- ordered Ge₀.₂Si₀.₈ [C2/m]: N12 volume 19.8 Å³ per atom
- Sr₂AgAl [Amm2]: HSE06 hybrid DFT volume 33.6 Å³ per atom
- ordered SrMgSi₀.₇₅Ge₀.₂₅ [Pm]: HSE06 hybrid DFT volume 25.4 Å³ per atom
- Mg₂CoSn [P6₃/mmc], +2% axial strain in the [112̄0] direction: SevenNet-0 (machine-learned potential) volume 18.3 Å³ per atom